DFT results

clean W(110), reaction [CH3O3S]* + MoCl5 → Cl* + [CH3O3S]MoCl4* at a full inhibitor layer of methanesulfonic acid (bound by MeSO3H → CH3SO3* + ½ H2; 6.1 per nm²), 1.48 nm² cell, gas at 10 Pa by transition-state theory on optB88-vdW//r2SCAN+rVV10 (remark: not checked against measurements; each molecule is taken to wait as the bound ion; from a constrained structure, not a true saddle; the adsorbed precursor is ionized, so this holds only at about one per cell; the final products' energy is unknown; with estimated vibrations) → base-10 logarithm of the per-site net rate in s⁻¹ at 250 °C, assuming no competing reactions -32.9, base-10 logarithm of the per-site net rate in s⁻¹ at 400 °C, assuming no competing reactions -23.3, base-10 logarithm of the per-site net rate in s⁻¹ at 550 °C, assuming no competing reactions -19.0
a-HfO₂ (6.7 OH/nm²), reaction O-H* + MoCl5 → O-MoCl4* + HCl at a full inhibitor layer of ethanol (bound by EtOH + OH* → C2H5O* + H2O; 5.9 per nm²), 1.19 nm² cell, gas at 10 Pa by transition-state theory on rev-vdW-DF2//r2SCAN+rVV10 (remark: not checked against measurements; from a constrained structure, not a true saddle; one patch of a glass that a learned potential made; with estimated vibrations) → base-10 logarithm of the per-site net rate in s⁻¹ at 250 °C, assuming no competing reactions -7.6, base-10 logarithm of the per-site net rate in s⁻¹ at 400 °C, assuming no competing reactions -6.4, base-10 logarithm of the per-site net rate in s⁻¹ at 550 °C, assuming no competing reactions -5.6
a-SiO₂ (4.1 OH/nm²), reaction O-H* + Hf(NMe2)4 → O-Hf(NMe2)3* + HNMe2 (Hf(NMe2)4 = tetrakis(dimethylamido)hafnium) at a full inhibitor layer of butyl(dimethylamino)dimethylsilane (bound by SiMe2(nBu)(NMe2) + H* → SiC6H15* + C2H7N; 2.1 per nm²), 1.45 nm² cell, gas at 10 Pa by transition-state theory on rev-vdW-DF2//r2SCAN+rVV10 (remark: not checked against measurements; from a constrained structure, not a true saddle; one patch of a glass that a learned potential made; the slab has a lower form; the true top may be higher; with estimated vibrations) → base-10 logarithm of the per-site net rate in s⁻¹ at 150 °C, assuming no competing reactions -12.1, base-10 logarithm of the per-site net rate in s⁻¹ at 250 °C, assuming no competing reactions -10.8, base-10 logarithm of the per-site net rate in s⁻¹ at 350 °C, assuming no competing reactions -9.9
a-Ta₂O₅ (4.7 OH/nm²), reaction O-H* + Mo(cht)(CO)3 → O-Mo(CO)3(cht·H)* (Mo(cht)(CO)3 = tricarbonyl(cycloheptatriene)molybdenum), 1.27 nm² cell, gas at 10 Pa by transition-state theory on ωB97M-V//r2SCAN+rVV10 (remark: r2SCAN+rVV10 missed its lab check on sticking probabilities; one patch of a glass that a learned potential made; the product can fall back, so it assumes a further step that takes 1 s; the saddle may be that of another motion; the slab has a lower form; with estimated vibrations) → base-10 logarithm of the per-site net rate in s⁻¹ at 150 °C, assuming no competing reactions -6.5, base-10 logarithm of the per-site net rate in s⁻¹ at 250 °C, assuming no competing reactions -6.2, base-10 logarithm of the per-site net rate in s⁻¹ at 350 °C, assuming no competing reactions -7.7, base-10 logarithm of the per-site net rate in s⁻¹ at 450 °C, assuming no competing reactions -8.7
H-terminated Si(100)-(2×1), one H per surface dimer atom, reaction Si-H* + Hf(MeCp)2Me(OMe) → Si-Hf(MeCp)2Me* + MeOH (Hf(MeCp)2Me(OMe) = methoxo(methyl)bis(methylcyclopentadienyl)hafnium), 1.18 nm² cell, gas at 10 Pa by transition-state theory on HSE06-D3(BJ)//r2SCAN+rVV10 (remark: r2SCAN+rVV10 missed its lab check on sticking probabilities; a lower path may exist; the saddle may be that of another motion; with estimated vibrations) → base-10 logarithm of the per-site net rate in s⁻¹ at 150 °C, assuming no competing reactions -9.8, base-10 logarithm of the per-site net rate in s⁻¹ at 250 °C, assuming no competing reactions -8.5, base-10 logarithm of the per-site net rate in s⁻¹ at 350 °C, assuming no competing reactions -7.7, base-10 logarithm of the per-site net rate in s⁻¹ at 450 °C, assuming no competing reactions -7.0
hydroxylated m-ZrO₂(1̄11) with 4.5 bridging OH/nm², reaction C4H9O2* + H2O → C4H10O2 + OH* at a full inhibitor layer of butanal (bound by butanal + H* → C4H9O*; 3.0 per nm²), 1.33 nm² cell, gas at 10 Pa by transition-state theory on rev-vdW-DF2//r2SCAN+rVV10 (remark: r2SCAN+rVV10 missed its lab check on layers' densities and losses; a higher saddle may lie on the way) → base-10 logarithm of the per-site net rate in s⁻¹ at 150 °C, assuming no competing reactions -9.0, base-10 logarithm of the per-site net rate in s⁻¹ at 250 °C, assuming no competing reactions -5.3, base-10 logarithm of the per-site net rate in s⁻¹ at 350 °C, assuming no competing reactions -3.4, base-10 logarithm of the per-site net rate in s⁻¹ at 450 °C, assuming no competing reactions -2.0
a-Si₃N₄ slab terminated by NH₂ (4.3 nm⁻²) and NH (4.3 nm⁻²), reaction NH2* + Hhfac → hfac* + NH3 (Hhfac = hexafluoroacetylacetone (enol)), 1.16 nm² cell, gas at 10 Pa by transition-state theory on ωB97M-V//r2SCAN+rVV10 (remark: r2SCAN+rVV10 missed its lab check on sticking probabilities; a lower path may exist; its edge-sharing tetrahedra may be unusually reactive; one patch of a glass that a learned potential made; the slab has a lower form) → base-10 logarithm of the per-site net rate in s⁻¹ at 150 °C, assuming no competing reactions -1.1, base-10 logarithm of the per-site net rate in s⁻¹ at 250 °C, assuming no competing reactions -1.1, base-10 logarithm of the per-site net rate in s⁻¹ at 350 °C, assuming no competing reactions -1.1, base-10 logarithm of the per-site net rate in s⁻¹ at 450 °C, assuming no competing reactions -1.1
amorphous Al2O3 with 7.2 OH per nm², reaction SiH2Cl2 → SiH2Cl* + Cl*, 1.11 nm² cell, gas at 10 Pa by transition-state theory on r2SCAN+rVV10 (remark: this method missed its lab check on sticking probabilities; a product has no bond to the surface, and might desorb; includes a surface proton's move; one patch of a glass that a learned potential made; other bonds change too; the product can fall back, so it assumes a further step that takes 1 s; the slab has a lower form; with estimated vibrations) → base-10 logarithm of the per-site net rate in s⁻¹ at 150 °C, assuming no competing reactions -2.9, base-10 logarithm of the per-site net rate in s⁻¹ at 250 °C, assuming no competing reactions -5.0, base-10 logarithm of the per-site net rate in s⁻¹ at 350 °C, assuming no competing reactions -6.4, base-10 logarithm of the per-site net rate in s⁻¹ at 450 °C, assuming no competing reactions -7.4
amorphous WO₃ slab with a surface OH density of 4.1 per nm², modeling the native oxide on tungsten, reaction Ru(C6H6)(chd) → C12H13Ru* + H* (by C-H scission; Ru(C6H6)(chd) = (benzene)(1,3-cyclohexadiene)ruthenium), 1.46 nm² cell, gas at 10 Pa by transition-state theory on rev-vdW-DF2//r2SCAN+rVV10 (remark: this method missed its lab check on sticking probabilities; a lower path may exist; one patch of a glass that a learned potential made; the product can fall back, so it assumes a further step that takes 1 s; with estimated vibrations) → base-10 logarithm of the per-site net rate in s⁻¹ at 150 °C, assuming no competing reactions -18.8, base-10 logarithm of the per-site net rate in s⁻¹ at 250 °C, assuming no competing reactions -18.2, base-10 logarithm of the per-site net rate in s⁻¹ at 350 °C, assuming no competing reactions -17.8, base-10 logarithm of the per-site net rate in s⁻¹ at 450 °C, assuming no competing reactions -17.4
bare Mo(110), reaction InCp → In* + C5H5* (InCp = (cyclopentadienyl)indium), 1.12 nm² cell, gas at 10 Pa by transition-state theory on rev-vdW-DF2//r2SCAN+rVV10 (remark: this method missed its lab check on sticking probabilities; a higher saddle may lie on the way; the adsorbed molecule has a nearly broken bond) → base-10 logarithm of the per-site net rate in s⁻¹ at 150 °C, assuming no competing reactions 4.3, base-10 logarithm of the per-site net rate in s⁻¹ at 250 °C, assuming no competing reactions 4.2, base-10 logarithm of the per-site net rate in s⁻¹ at 350 °C, assuming no competing reactions 4.2, base-10 logarithm of the per-site net rate in s⁻¹ at 450 °C, assuming no competing reactions 4.2
a-MoO₃ surface (4.1 OH nm⁻²) representing the native oxide of molybdenum, reaction Ru(EtCp)(NC4H4) → RuC11H13N(H)* (in which the surface's O-H bond parts, with what it took from the surface in brackets; Ru(EtCp)(NC4H4) = (ethylcyclopentadienyl)(pyrrolyl)ruthenium), 1.46 nm² cell, gas at 10 Pa by transition-state theory on rev-vdW-DF2//r2SCAN+rVV10 (remark: this method missed its lab check on sticking probabilities; a higher saddle may lie on the way; no saddle was found; one patch of a glass that a learned potential made; the product can fall back, so it assumes a further step that takes 1 s) → base-10 logarithm of the per-site net rate in s⁻¹ at 150 °C, assuming no competing reactions 3.9, base-10 logarithm of the per-site net rate in s⁻¹ at 250 °C, assuming no competing reactions 0.5, base-10 logarithm of the per-site net rate in s⁻¹ at 350 °C, assuming no competing reactions -1.9, base-10 logarithm of the per-site net rate in s⁻¹ at 450 °C, assuming no competing reactions -3.7
clean Ru(0001), reaction MoOF4 → MoOF3* + F*, 1.01 nm² cell, gas at 10 Pa by transition-state theory on r2SCAN+rVV10 (remark: this method missed its lab check on sticking probabilities; a higher saddle may lie on the way; the adsorbed molecule has a nearly broken bond; the product can fall back, so it assumes a further step that takes 1 s) → base-10 logarithm of the per-site net rate in s⁻¹ at 150 °C, assuming no competing reactions 2.5, base-10 logarithm of the per-site net rate in s⁻¹ at 250 °C, assuming no competing reactions 2.2, base-10 logarithm of the per-site net rate in s⁻¹ at 350 °C, assuming no competing reactions 1.9, base-10 logarithm of the per-site net rate in s⁻¹ at 450 °C, assuming no competing reactions 1.7
bare Cu(111), reaction RuO4 → RuO3* + O* at a full inhibitor layer of pyridine (bound by pyridine → C5H4N* + ½ H2; 4.7 per nm²), less one molecule per cell,, 1.48 nm² cell, gas at 10 Pa by transition-state theory on optB88-vdW//r2SCAN+rVV10 (remark: not checked against measurements; the product can fall back, so it assumes a further step that takes 1 s; with estimated vibrations) → base-10 logarithm of the per-site net rate in s⁻¹ at 150 °C, assuming no competing reactions -4.1, base-10 logarithm of the per-site net rate in s⁻¹ at 250 °C, assuming no competing reactions -3.2, base-10 logarithm of the per-site net rate in s⁻¹ at 350 °C, assuming no competing reactions -2.5
bare TiN(100) surface, reaction Mo(PhEt)2 → Mo(PhEt)* + PhEt* (Mo(PhEt)2 = bis(ethylbenzene)molybdenum) at a full inhibitor layer of butanal (bound by butanal → C4H7O* + ½ H2; 5.6 per nm²), 1.78 nm² cell, gas at 10 Pa by transition-state theory on optB88-vdW//r2SCAN+rVV10 (remark: not checked against measurements; a structure isn't fully relaxed; a surface atom is drawn up, over an unknown barrier; from a constrained structure, not a true saddle; its electronic state is in doubt; the final products' energy is unknown; the inhibitors move aside, over an unknown barrier; with estimated vibrations) → base-10 logarithm of the per-site net rate in s⁻¹ at 150 °C, assuming no competing reactions -87.1, base-10 logarithm of the per-site net rate in s⁻¹ at 250 °C, assuming no competing reactions -70.8, base-10 logarithm of the per-site net rate in s⁻¹ at 350 °C, assuming no competing reactions -59.7
a-TiO₂ (4.1 OH/nm²), reaction O-H* + RuO4 → O-RuO3(OH)*, 1.46 nm² cell, gas at 10 Pa by transition-state theory on HSE06-D3(BJ)//r2SCAN+rVV10 (remark: r2SCAN+rVV10 missed its lab check on sticking probabilities; its electronic state is in doubt; one patch of a glass that a learned potential made; the product can fall back, so it assumes a further step that takes 1 s) → base-10 logarithm of the per-site net rate in s⁻¹ at 150 °C, assuming no competing reactions -18.9, base-10 logarithm of the per-site net rate in s⁻¹ at 250 °C, assuming no competing reactions -17.9, base-10 logarithm of the per-site net rate in s⁻¹ at 350 °C, assuming no competing reactions -17.2, base-10 logarithm of the per-site net rate in s⁻¹ at 450 °C, assuming no competing reactions -16.7
AlN(0001) with 3/4 ML NH₂ and 1/4 ML NH₃ on the top-layer Al atoms, reaction Ru(tmm)(CO)3 → Ru(tmm)(CO)2* + CO (Ru(tmm)(CO)3 = tricarbonyl(trimethylenemethane)ruthenium), 1.00 nm² cell, gas at 10 Pa by transition-state theory on rev-vdW-DF2//r2SCAN+rVV10 (remark: this method missed its lab check on sticking probabilities; the polar slab has an unscreened field; the saddle may be that of another motion) → base-10 logarithm of the per-site net rate in s⁻¹ at 150 °C, assuming no competing reactions -16.2, base-10 logarithm of the per-site net rate in s⁻¹ at 250 °C, assuming no competing reactions -13.1, base-10 logarithm of the per-site net rate in s⁻¹ at 350 °C, assuming no competing reactions -10.9, base-10 logarithm of the per-site net rate in s⁻¹ at 450 °C, assuming no competing reactions -9.3